DFT results

crystal	space group	system	theory	remark	result
amorphous ternary oxide containing indium and zinc in a mole ratio of 1 to 3	-	Zn atom (bonded to 4 O; 2.88 Å from the defect) at interstitial H (charge -1; as a hydroxyl; nearest metals Zn at 2.4 Å, Zn at 2.4 Å, Zn at 2.7 Å, Zn at 2.8 Å and Zn at 2.9 Å)	r²SCAN	such values missed their lab check; a learned potential made the glass; it may ionize in a larger cell; metals trap two of the electrons, and in HSE06 such forms are almost never as stable as charge +1; includes a lasting rearrangement of the glass; the sign means little, as η is near 1	quadrupole coupling C_Q of ⁶⁷Zn -15.5 MHz; field-gradient asymmetry η 0.95
Al(N(CH3)2)2Cp adsorbed on Al-terminated D023-ZrAl3(110)	-	-	optB88-vdW//rev-vdW-DF2	the same calculation in rev-vdW-DF2 missed its lab check	formation energy (against Al(N(CH3)2)2Cp(g)) -3.08 eV; formation energy (against Al(s), CH4(g), NH3(g) and H2(g)) 5.84 eV
Pd₂In	Pnma	-	r²SCAN	not checked against measurements	ballistic conductance per area (across the (111) plane) 0.593 ×10¹⁵ S/m²; ballistic conductance per area (mean over all planes) 0.585 ×10¹⁵ S/m²
Ru₆₀Si₁₅O₂₅ as a non-crystalline solid	-	liquid-quenched	GGA-PBEsol	its elements have begun to separate, so it may depend on the cell's size; not fully relaxed; a learned potential made the glass	density 8.67 g/cm³
c-BN	-	migration of the Ag interstitial, path: the lowest for long-range travel, charge 0	r²SCAN	not checked against measurements	migration barrier at a hydrostatic volume change of -1.5% 2.957 eV; migration barrier at a hydrostatic volume change of +1.5% 2.953 eV; migration barrier at -2% biaxial strain in the (001) plane in the most favourable orientation 3.413 eV; migration barrier at +2% biaxial strain in the (001) plane in the most favourable orientation 3.188 eV; migration barrier at -1% strain under uniaxial stress along [110] in the most favourable orientation 2.873 eV; migration barrier at +1% strain under uniaxial stress along [110] in the most favourable orientation 2.778 eV
AlP:S (F-43m, N_S = 3.8×10²⁰ cm⁻³, 1.56% of P sites)	-	periodically doped with neutral impurities, r2SCAN cell parameters from before doping, excluding SOC	HSE06 on r2SCAN geometries	not checked against measurements	shift on doping of the lowest level into which the conduction band edge splits -0.099 eV; spectral weight of the lowest level into which the conduction band edge splits 32 %; shift on doping of the second-lowest level into which the conduction band edge splits -0.018 eV; spectral weight of the second-lowest level into which the conduction band edge splits 67 %
V_O in amorphous In-Ga-Sn-O (In:Ga:Sn = 4:1:1 at. ratio)	-	-	HSE	a learned potential made the glass; not checked against measurements	standard deviation over sites of the lowest single-hop barrier (charge +2, the vacancy moves) 0.43 eV
amorphous Si₂N₂O surface with 1.7 NH₂/nm², 3.4 OH/nm² and 3.4 NH/nm²	-	etch step (*NH)2(*O)SiF + HF(g) + NH3(g) → (*NH)2SiF2 + *OH + NH3(g) (HF breaking the Si-O back bond, with NH3 as the proton's relay), Si center with initial d(Si–F) = 1.59 Å, d(Si–O) = 1.64 Å and d(Si–N) = 1.69, 1.71 Å, breaking the 1.64 Å bond, cell area 1.18 nm²	transition-state theory on HSE06-D3(BJ)//r2SCAN+rVV10	r2SCAN+rVV10 missed its lab check on barriers; a proton is already shared or passed in the adsorbed state; its edge-sharing tetrahedra may be unusually reactive; one patch of a glass that a learned potential made; one site of one small amorphous model; the surface is metastable, as it has a lower form	log10 of the rate constant of crossing the barrier in s⁻¹ (from the adsorbed state, 25 °C) -11.7; log10 of the rate constant of crossing the barrier in s⁻¹ (from the adsorbed state, 250 °C) -1.6; log10 of the rate constant of crossing the barrier in s⁻¹ (from the adsorbed state, 600 °C) 3.7